DFT results

phospham (P2₁2₁2₁, #19) by r2SCAN → B/G 1.08, longitudinal speed of sound 7.64 km s⁻¹, shear sound velocity 4.92 km s⁻¹, average sound speed v_avg 5.40 km s⁻¹, Debye temperature θD 754 K, amorphous limit of the lattice thermal conductivity 2.1 W m-1 K-1
ordered Bi₂Te₀.₅S₂.₅ (C2/m, #12) by r²SCAN+rVV10 → E(VB) − E(VB−1) 0.08 eV
Cu₃Au₈In₂ (Cmmm, #65) by r2SCAN → Bader partial charge averaged over Cu sites 0.34 e, Bader partial charge averaged over Au sites -0.34 e, Bader partial charge averaged over In sites 0.85 e
Ca2Ni2Au (Immm) by r2SCAN → (ρλ)_max (worst transport axis) 23.3 ×10⁻¹⁶ Ω m²
Ca3Ir2Zn3 (Cmcm) by r2SCAN → (ρλ)_max (worst transport axis) 35.3 ×10⁻¹⁶ Ω m²
Y₂Pt₃AuGa₄ (P4̄m2, #115) by r2SCAN → reflectance at 450 nm 46 %, reflectance at 550 nm 56 %, reflectance at 633 nm 61 %, reflectance at 650 nm 61 %
ZrTa₃Co₂ (Fmm2, #42) by r2SCAN → (ρλ)_max (worst transport axis) 19.0 ×10⁻¹⁶ Ω m²
La₃IrSi₃ (C2/m, #12) by r2SCAN → electron occupation of the 5d subshell per lanthanum atom 2.2, DOS-weighted average of E − EF over occupied La 5d states -2.13 eV, electron occupation of the 4f subshell per lanthanum atom 0.2, DOS-weighted average of E − EF over occupied La 4f states -1.68 eV, electron occupation of the 5d subshell per iridium atom 8.0, DOS-weighted average of E − EF over occupied Ir 5d states -2.95 eV
Cs2NaTlBi2 (Ibam) by r²SCAN+rVV10 → E(VB) − E(VB−1) 0.09 eV
SrMgZn₂Al₂ (P3̄m1, #164) by r2SCAN → mean Sr Bader volume 20.7 Å³, mean Mg Bader volume 6.5 Å³, mean Zn Bader volume 28.5 Å³, mean Al Bader volume 21.9 Å³
NbZn₂ (P6₃/mmc, #194) by r2SCAN → bulk modulus 155 GPa
CsAgPuCl₅ (C2/c, #15) by r²SCAN+rVV10 → splitting between the top valence band and the next same-spin band 0.00 eV, energy offset to the valence-band maximum of the other spin channel 1.39 eV
YCu₂Se₃ (C2/m, #12) by r2SCAN → Vzz(Y) -1.06 ×10²¹ V/m², ηQ(Y) 1
U₃Ni₅Al₁₉ (Cmcm, #63) by r2SCAN → DOS(EF) 0.34 per eV per atom
Ta₃Co₃C (Fd3̄m, #227) by r2SCAN → magnitude of the Co spin magnetic moment with spin-orbit coupling 1.68 μB, net spin moment μS from a spin-orbit calculation 4.36 μB per formula unit
Rb₂SrMgH₆ (Fm3̄m, #225) by r2SCAN → V/N 17.2 A^3/atom
K₃La₃CeSe₈ (R3̄m, #166) by r²SCAN+rVV10 → E(VB) − E(VB−1) 0.00 eV
NaZn(OH)3·3H2O (P-1) by r²SCAN+rVV10 → formation energy from the elements -1.22 eV atom⁻¹
Mg2Pd6H (Fm-3m) by r2SCAN → absorptive part of the interband relative permittivity at 0.5 eV 31, absorptive part of the interband relative permittivity at 0.75 eV 23, absorptive part of the interband relative permittivity at 1 eV 35, absorptive part of the interband relative permittivity at 1.25 eV 21, absorptive part of the interband relative permittivity at 1.5 eV 15, absorptive part of the interband relative permittivity at 2 eV 15
K₂LaYS₄ (P2/m, #10) by r²SCAN+rVV10 → hole effective mass at 4° from the a axis 0.75 m0, hole mass along the b-axis 0.97 m0, mh at 4° to the (001) plane normal 3.7 m0
Ag₂ZrCl₆ (R3̄, #148) by r²SCAN+rVV10 shifted to the HSE06 gap → refractive index n (λ → ∞) 1.99, ε∞ 3.98, real part of the complex refractive index at 589 nm 2.06, double refraction at long wavelengths 0.013, optical birefringence at 589 nm 0.014, Abbe coefficient 19
PtNb8Se20 (C2/m) by r²SCAN+rVV10 → calculated band-gap energy 0.00 eV
Y₅AsS₄ (Immm, #71) by r2SCAN → (ρλ)_max (worst transport axis) 15.8 ×10⁻¹⁶ Ω m²
Y₃Pt₃InSn₂ (Amm2, #38) by r2SCAN → Vzz(In) -6.13 ×10²¹ V/m², ηQ(In) 0.16, size of the In NMR quadrupolar coupling CQ 114 MHz, highest In NQR frequency 19.0 MHz, Vzz(Sn) -7.34 ×10²¹ V/m², ηQ(Sn) 0.09